Fe2Ir3Al (P-3m1) by DFT-r2SCAN → size of the spin polarisation at Fermi level 32 %, lead of parallel spins over the best other order -69.5 meV per magnetic atom
UReB4 (Pbam) by DFT-r2SCAN (remark: the magnetic order is undecided) → size of the spin polarisation at Fermi level 26 %